First-principles data

wurtzite GaN, Be–Cd defect pair (Be_i–Cd_Ga), charge +1, C1 but nearly Cs symmetry, local vibrational mode: the 2nd highest of 7 / r²SCAN / kinetic energy distribution (KED) fraction for the Be atom in the defect: 0.56 / mode kinetic energy fraction on N at 1.67 Å from the defect's Be: 0.14 / mode kinetic energy fraction on N at 1.68 Å from the defect's Be: 0.13 / inclination to the c axis of the motion of the beryllium atom in the defect: 90 deg